Simulation summary

Formula; System; Method; Remark; Result
TiN(111), with a full layer of O in the places of the next N, and H on one O in three, carrying the product of O-H* + MoO2Cl2 → O-MoO2Cl* + HCl; reaction MoO2Cl* + H2 → MoHOCl(OH)*, simulation cell cross-section 0.93 nm²; rev-vdW-DF2//r2SCAN+rVV10; "not checked against measurements; a structure isn't fully relaxed; the reference surface relaxed to a lower form; the surface rearranged as it relaxed"; "transition-state energy relative to the separated reactants 1.26 eV; reaction energy from the separated reactants to the adsorbed products 0.24 eV"
clean Ru(0001) surface; "reaction Hf(OtBu)4 → Hf(OtBu)3* + OtBu* (Hf(OtBu)4 = tetrakis(tert-butoxo)hafnium) at a full inhibitor layer of aniline (bound by aniline → C6H6N* + ½ H2; 1.9 per nm²), less one molecule per cell,, simulation cell cross-section 1.57 nm²"; r2SCAN+rVV10; not checked against measurements; "transition-state energy relative to the separated reactants -1.21 eV; activation barrier relative to the adsorbed state 0.59 eV; ΔE_TS, inhibited minus uninhibited surface, each at its best site 1.23 eV; reaction energy from the separated reactants to the adsorbed products -1.93 eV"
amorphous silicon nitride with 20 at.% incorporated H (SiN:H, simulated as Si44N62H26); reaction Si-N + H2 → Si-H + H-N of one molecule with one Si-N bond, for one 1.88 Å Si–N bond chosen for its low-energy transition state, attacked Si coordinated by 4 N, leaving N by 3 Si, Si–N–Si angles 119° and 129° to that bond; r2SCAN+rVV10; "barely checked against measurements; the glass is a bond-switching model; probably about 0.2 eV too low, to judge by coupled cluster on molecules; counted from a lower form of the glass"; TS energy (relative to the isolated molecule and bare glass) 1.29 eV
amorphous Na2Si2O5; reaction Si-O + H2O → Si-OH + H-O of one molecule with one Si-O bond, at one 1.56 Å bond picked as typical, with the attacked Si bonded to 4 O, and the leaving O to 1 Si and 3 Na at angles of 112°, 113° and 144° to the bond; r2SCAN+rVV10; "barely checked against measurements; a learned potential made the glass; other bonds change too; probably about 0.2 eV too low, to judge by coupled cluster on molecules; the search is unsure in glasses with a metal; the attacked bond doesn't fully break; includes a lasting rearrangement of the glass"; TS energy (relative to the isolated molecule and bare glass) 1.01 eV
a-SiO2 with an OH site density of 4.1 sites/nm²; "reaction O-[C3H9Si]* + MoCp2H2 → O-MoH(C5H5)2* + [C3H9Si]H (MoCp2H2 = bis(cyclopentadienyl)dihydridomolybdenum) at a full inhibitor layer of (dimethylamino)trimethylsilane (bound by SiMe3(NMe2) + H* → SiC3H9* + C2H7N; 2.8 per nm²), less one molecule per cell,, simulation cell cross-section 1.45 nm²"; HSE06-D3(BJ)//r2SCAN+rVV10; "not checked against measurements; from a constrained structure, not a true saddle; one patch of a glass that a learned potential made; the slab has a lower form"; "transition-state energy relative to the separated reactants 2.65 eV; activation barrier relative to the adsorbed state 3.46 eV"
bridged organosilica glass (SiCOH) with 25% CH2 and 75% O bridges (simulated as Si32C16O48H32); reaction Si-C + H2O → Si-OH + H-C of one molecule with one Si-C bond, scission of a representative 1.86 Å bond, with 3 O and 1 C around the attacked silicon and 2 H and 2 Si around the leaving carbon, whose other bonds lie 106°, 109° and 117° from it; PBE0-D3(BJ) on r2SCAN+rVV10 geometries; "barely checked against measurements; the glass is a bond-switching model; probably about 0.2 eV too low, to judge by coupled cluster on molecules"; "TS energy (relative to the isolated molecule and bare glass) 1.99 eV; transition-state energy above the molecule's lowest state beside the bond 2.37 eV"
a-TiO2 with an OH site density of 4.1 sites/nm²; "reaction O-H* + Hf(NMe2)4 → O-Hf(NMe2)3* + HNMe2 (Hf(NMe2)4 = tetrakis(dimethylamido)hafnium) at a full inhibitor layer of pyridine (bound by pyridine + H* → C5H6N*; 1.4 per nm²), simulation cell cross-section 1.46 nm²"; rev-vdW-DF2//r2SCAN+rVV10; "not checked against measurements; from a constrained structure, not a true saddle; one patch of a glass that a learned potential made; the reference layer relaxed to a lower form"; "transition-state energy relative to the separated reactants -0.85 eV; activation barrier relative to the adsorbed state 0.60 eV; ΔE_TS, inhibited minus uninhibited surface, each at its best site 0.92 eV"
amorphous Si3N4 film surface with NH2 and NH site densities of 4.3 and 4.3 nm⁻², respectively; "reaction [C4H11O3Si]* + Mo(CO)6 → [C4H11O3Si]Mo(CO)5* + CO at a full inhibitor layer of butyltrihydroxysilane (bound by Si(nBu)(OH)3 + NH2* → SiC4H11O3* + NH3; 3.4 per nm²), simulation cell cross-section 1.16 nm²"; r2SCAN+rVV10; "not checked against measurements; from a constrained structure, not a true saddle; its edge-sharing tetrahedra may be unusually reactive; one patch of a glass that a learned potential made; the slab has a lower form"; "transition-state energy relative to the separated reactants 1.19 eV; activation barrier relative to the adsorbed state 1.68 eV"
clean Mo(110) surface; "reaction Ru(tmm)(CO)3 → C7H5O3Ru* + H* (by C-H scission; Ru(tmm)(CO)3 = tricarbonyl(trimethylenemethane)ruthenium) at a full inhibitor layer of 3-hexyne (bound by hexyne → C6H9* + ½ H2; 3.3 per nm²), simulation cell cross-section 1.54 nm²"; r2SCAN+rVV10; not checked against measurements; "transition-state energy relative to the separated reactants 1.87 eV; activation barrier relative to the adsorbed state 2.37 eV; ΔE_TS, inhibited minus uninhibited surface, each at its best site 7.05 eV; reaction energy from the separated reactants to the adsorbed products 0.40 eV"
bare W(110); "reaction Hf(OiPr)4 → C12H27HfO4* + H* (by C-H scission; Hf(OiPr)4 = tetraisopropoxohafnium) at a full inhibitor layer of bis(dimethylamino)dimethylsilane (bound by SiMe2(NMe2)2 → SiC4H12N* + C2H6N*; 1.3 per nm²), 1.48 nm² cell"; rev-vdW-DF2//r2SCAN+rVV10; "not checked against measurements; an unconfirmed saddle; the inhibitors move aside, over an unknown barrier"; "transition-state energy relative to the separated reactants 0.69 eV; activation barrier relative to the adsorbed state 1.51 eV; ΔE_TS, inhibited minus uninhibited surface, each at its best site 3.46 eV"
phosphosilicate glass (P/Si molar ratio 0.125, simulated as Si32P4O74); reaction P-O + HF → P-F + H-O of one molecule with one P-O bond, one bond selected for low E_product, r = 1.59 Å, θ(P–O–P) = 132°, nearest neighbors of attacked P: 4 O, of leaving O: 2 P; PBE0-D3(BJ) on r2SCAN+rVV10 geometries; "barely checked against measurements; the glass is a bond-switching model; other bonds change too; probably about 0.2 eV too low, to judge by coupled cluster on molecules; the highest of 2 saddles; the H passes by way of another atom; a higher saddle may lie on the way"; "TS energy (relative to the isolated molecule and bare glass) 1.02 eV; transition-state energy above the molecule's lowest state beside the bond 1.65 eV"
a-Al2O3 with an OH site density of 7.2 sites/nm²; "reaction O-H* + MoF6 → O-MoF5* + HF at a full inhibitor layer of bis(dimethylamino)dimethylsilane (bound by SiMe2(NMe2)2 + H* → SiC4H12N* + C2H7N; 1.8 per nm²), less one molecule per cell,, simulation cell cross-section 1.11 nm²"; HSE06-D3(BJ)//r2SCAN+rVV10; "not checked against measurements; one patch of a glass that a learned potential made; the slab has a lower form"; "transition-state energy relative to the separated reactants -0.52 eV; activation barrier relative to the adsorbed state 0.55 eV; ΔE_TS, inhibited minus uninhibited surface, each at its best site 0.74 eV; reaction energy from the separated reactants to the adsorbed products -1.91 eV; ΔE, separated reactants → separated products -1.27 eV"
clean Cu(111) surface; "reaction Ru(tmm)(CO)3 → Ru(tmm)(CO)2* + CO* (Ru(tmm)(CO)3 = tricarbonyl(trimethylenemethane)ruthenium) at a full inhibitor layer of 1-hexyne (bound by BuCCH → C6H9* + ½ H2; 6.1 per nm²), simulation cell cross-section 1.48 nm²"; rev-vdW-DF2//r2SCAN+rVV10; "not checked against measurements; a surface atom is drawn up, over an unknown barrier; from a constrained structure, not a true saddle; its electronic state is in doubt"; "transition-state energy relative to the separated reactants 3.17 eV; activation barrier relative to the adsorbed state 3.40 eV; ΔE_TS, inhibited minus uninhibited surface, each at its best site 3.23 eV"
a-HfO2 with an OH site density of 6.7 sites/nm²; "reaction O-[C5H13O2Si]* + HfCp(NMe2)3 → O-Hf(C5H5)(NMe2)2* + [C5H13O2Si]NMe2* (HfCp(NMe2)3 = (cyclopentadienyl)tris(dimethylamido)hafnium) at a full inhibitor layer of trimethoxy(propyl)silane (bound by Si(nPr)(OMe)3 + H* → SiC5H13O2* + CH4O; 2.5 per nm²), less one molecule per cell,, simulation cell cross-section 1.19 nm²"; rev-vdW-DF2//r2SCAN+rVV10; "not checked against measurements; a higher saddle may lie on the way; an unconfirmed saddle; one patch of a glass that a learned potential made"; "transition-state energy relative to the separated reactants 1.21 eV; activation barrier relative to the adsorbed state 2.14 eV"
amorphous MoO3 with 4.1 × 10¹⁴ OH/cm² (model of Mo native oxide); "reaction [C6H6N]* + MoCl5 → Cl* + [C6H6N]MoCl4 at a full inhibitor layer of aniline (bound by aniline + OH* → C6H6N* + H2O; 2.7 per nm²), simulation cell cross-section 1.46 nm²"; optB88-vdW//r2SCAN+rVV10; "not checked against measurements; from a constrained structure, not a true saddle; one patch of a glass that a learned potential made"; "transition-state energy relative to the separated reactants 0.18 eV; activation barrier relative to the adsorbed state 1.52 eV"
amorphous Si40C44H60 (SiC:H, [H] = 42 at.%); reaction Si-CH3 + NH3 → Si-NH2 + CH4 of one molecule with one Si-CH3 bond, mean of representative bonds, n = 3; rev-vdW-DF2 on r2SCAN+rVV10 geometries; "barely checked against measurements; the glass is a bond-switching model; probably about 0.2 eV too low, to judge by coupled cluster on molecules"; "TS energy (relative to the isolated molecule and bare glass) 2.55 eV; transition-state energy above the molecule's lowest state beside the bond 2.44 eV"
clean Pt(111) surface; "reaction Ru(tmm)(CO)3 → Ru(tmm)(CO)2* + CO* (Ru(tmm)(CO)3 = tricarbonyl(trimethylenemethane)ruthenium) at a full inhibitor layer of aniline (bound by aniline → aniline*; 1.8 per nm²), simulation cell cross-section 1.67 nm²"; optB88-vdW//r2SCAN+rVV10; "not checked against measurements; the inhibitors move aside, over an unknown barrier; the top may be a constrained point on the way into the layer"; "transition-state energy relative to the separated reactants -0.18 eV; ΔE_TS, inhibited minus uninhibited surface, each at its best site 2.85 eV"
a-Ta2O5 with an OH site density of 4.7 sites/nm²; "reaction [C5H7O2]* + MoCl5 → Cl* + [C5H7O2]MoCl4* at a full inhibitor layer of acetylacetone (enol) (bound by Hacac + OH* → C5H7O2* + H2O; 3.1 per nm²), simulation cell cross-section 1.27 nm²"; HSE06-D3(BJ)//r2SCAN+rVV10; "not checked against measurements; a higher saddle may lie on the way; an unconfirmed saddle; one patch of a glass that a learned potential made; the slab has a lower form"; "transition-state energy relative to the separated reactants 0.34 eV; activation barrier relative to the adsorbed state 1.45 eV"
clean Co(0001) surface; "reaction Ru(tmm)(CO)3 → Ru(tmm)(CO)2* + CO* (Ru(tmm)(CO)3 = tricarbonyl(trimethylenemethane)ruthenium) at a full inhibitor layer of (dimethylamino)trimethylsilane (bound by SiMe3(NMe2) → SiC5H14N* + ½ H2; 2.0 per nm²), simulation cell cross-section 1.47 nm²"; rev-vdW-DF2//r2SCAN+rVV10; "not checked against measurements; the inhibitors move aside, over an unknown barrier; the top may be a constrained point on the way into the layer"; "transition-state energy relative to the separated reactants -0.07 eV; ΔE_TS, inhibited minus uninhibited surface, each at its best site 2.34 eV"
organosilicate glass (SiCOH) with two methyl groups to three Si (modelled as Si27C18O45H54); reaction Si-CH3 + NH3 → Si-NH2 + CH4 of one molecule with one Si-CH3 bond, at one 1.83 Å bond picked for a low product, with the attacked Si bonded to 3 O and 1 C, and the leaving C to 3 H and 1 Si at angles of 110°, 111° and 113° to the bond; PBE0-D3(BJ) on r2SCAN+rVV10 geometries; "barely checked against measurements; the glass is a bond-switching model; probably about 0.2 eV too low, to judge by coupled cluster on molecules"; "TS energy (relative to the isolated molecule and bare glass) 2.00 eV; transition-state energy above the molecule's lowest state beside the bond 2.21 eV"